DFT results

At the optB88-vdW level, Cu6Si2O7 [P2/c, No. 13] shows a hole effective mass mh* harmonically averaged over directions of 2.670 m₀. At the DFT (r2SCAN) level, Tl4CdHgSi2Se8 [P-42m] (on the lattice of Tl4CdHgSi2Te8) (remark: doubtful) shows a hole effective mass mh* harmonically averaged over directions of 1.491 m₀. According to HLE16, Rb2KAg3Sb2 [R-3m] has a hole effective mass mh* harmonically averaged over directions of 1.132 m₀. According to N12, LiCu2SbS4 [I-42m, No. 121] has a hole effective mass mh* harmonically averaged over directions of 0.438 m₀. At the rVV10 level, C22H24Se4 [P-1, No. 2] (with the lattice vectors of C22H24S4) shows a hole effective mass mh* harmonically averaged over directions of 1.800 m₀. According to DFT (r2SCAN), Cd5Hg2S6Se [R3m, No. 160] has a hole effective mass mh* harmonically averaged over directions of 0.249 m₀. At the DFT (r2SCAN) level, CdTiN2 [I-42d, No. 122] shows a hole effective mass mh* harmonically averaged over directions of 0.980 m₀, a Hill-averaged shear modulus GH of 49.43 GPa, an E_Hill of 133.7 GPa, an elastic stiffness constant C11 of 204.5 GPa and an elastic stiffness constant C12 of 123.2 GPa. According to SOGGA, NaBrF2 [R-3m, No. 166] has a hole effective mass mh* harmonically averaged over directions of 1.294 m₀. At the r²SCAN+D3(BJ) level, bismuthyl fluoride [R-3m, No. 166] (remark: doubtful) shows a hole effective mass mh* harmonically averaged over directions of 1.657 m₀. At the r²SCAN+D3(BJ) level, C5H9NSe3S [P1] (remark: doubtful: two programs disagree under rVV10) shows a hole effective mass mh* harmonically averaged over directions of 3.946 m₀. At the r²SCAN+rVV10 level, C5H9Cl4Hg2NO2 [P1, No. 1] (remark: doubtful) shows a hole effective mass mh* harmonically averaged over directions of 7.886 m₀. At the DFT (PBEsol) level, Cu2NbVO6 [R3, No. 146] (-4.5% uniaxial deformation along [0001], cell otherwise fixed) (remark: doubtful) shows a hole effective mass mh* harmonically averaged over directions of 2.342 m₀. At the DFT (PBEsol) level, silicon diphosphate [P63/m, No. 176] shows a hole effective mass mh* harmonically averaged over directions of 1.853 m₀. According to AM05, ZnIn2SnO6 [R3, No. 146] has a hole effective mass mh* harmonically averaged over directions of 2.067 m₀. At the DFT-LDA level, C32H22O2 [P21/c, No. 14] (2 GPa) shows a hole effective mass mh* harmonically averaged over directions of 0.674 m₀. At the LAK level, TaVO5 [Pmc21, No. 26] (+4.5% biaxial strain parallel to (001), zero out-of-plane strain) (remark: doubtful) shows a hole effective mass mh* harmonically averaged over directions of 5.489 m₀. According to mBJ, Ca2AlTaO6 [Fm-3m, No. 225] has a hole effective mass mh* harmonically averaged over directions of 1.380 m₀ and a median optical transition energy of 10.03 eV. At the DFT-LDA level, Al6AsN5 [P31m] (remark: doubtful) shows a hole effective mass mh* harmonically averaged over directions of 1.610 m₀. At the r²SCAN+rVV10 level, C6H10F6N2Si [P2/c] (at 2 GPa) (remark: doubtful) shows a hole effective mass mh* harmonically averaged over directions of 4.336 m₀. According to mBJ, MgZn2SeTe2 [P3m1, No. 156] has a hole effective mass mh* harmonically averaged over directions of 0.428 m₀. According to r²SCAN+D3(BJ), C4Br4S3 [P-1, No. 2] (remark: doubtful) has a hole effective mass mh* harmonically averaged over directions of 2.918 m₀. At the DFT (PBEsol) level, BaTa2Se2S4 [Cm] (at 2 GPa) shows a hole effective mass mh* harmonically averaged over directions of 0.360 m₀. At the DFT-LDA level, C6Al2Cl10N2S4 [P-1, No. 2] shows a hole effective mass mh* harmonically averaged over directions of 2.332 m₀. At the DFT (PBEsol) level, RbBr [R3m] shows a hole effective mass mh* harmonically averaged over directions of 1.403 m₀. According to r²SCAN-L, MgCd3Se3Te [Amm2, No. 38] (with the lattice vectors of MgZn3Se3Te) (remark: doubtful: a control may not isolate what it is meant to, or may not be quite as described) has a hole effective mass mh* harmonically averaged over directions of 0.360 m₀. At the DFT (PBEsol) level, hexagonal Al4SiC4 shows a hole effective mass mh* harmonically averaged over directions of 1.058 m₀. At the HLE17 level, Ca2NbIrO6 [Fm-3m, No. 225] (remark: doubtful) shows a hole effective mass mh* harmonically averaged over directions of 1.757 m₀. According to rev-vdW-DF2, LuClAt2 [R3m, No. 160] has a hole effective mass mh* harmonically averaged over directions of 0.415 m₀. According to r²SCAN+D3(BJ), C8H18N2Te4 [C2/m] (at 2 GPa) has a hole effective mass mh* harmonically averaged over directions of 2.279 m₀. According to mTASK, PbFCl-type bismuth(III) oxybromide (-4.5% biaxial strain parallel to (001), zero out-of-plane strain) has a hole effective mass mh* harmonically averaged over directions of 0.970 m₀ and a median optical transition energy of 7.543 eV. According to SG4, InGa4P2As3 [Imm2, No. 44] (-3% axial strain in the [010] direction) has a hole effective mass mh* harmonically averaged over directions of 0.289 m₀. At the rev-vdW-DF2 level, SAsF3 [Pnma, No. 62] (remark: doubtful: it relaxed to a cell whose proportions differ from the given one's by over 8%) shows a hole effective mass mh* harmonically averaged over directions of 3.497 m₀.